Calculations on Heusler Co<sub>2</sub>MnSb [Fm-3m] (double counting: fixed, kelvin: 600) with PBEsol+DMFT at 600 K with a fixed double counting yield a proportion of states on the magnetic ions at the poorer edge of the DMFT band gap, defined as 0 if the gap is absent or set by a broad band of 0.0 %.